Calculated properties

Task: estimate the r2SCAN result for Mn_Co substitutional defect at the coincidence-site interface of B20-type CoSi(001) and Ti-terminated TiN(111) (on the most open Co position, 1 solute per 1.15 nm², 6:15 surface-cell ratio, 0° in-plane rotation, TiN under 1.5% and -2.4% strain) (remark: not checked against measurements; an idealized interface, with no sites tried inside the TiN; r2SCAN probably overstates its magnetism; the host has moments that may be an artifact; the interface was relaxed in a higher electronic state).
Answer: segregation energy relative to a substitutional site in bulk CoSi (negative = favorable segregation) -0.77 eV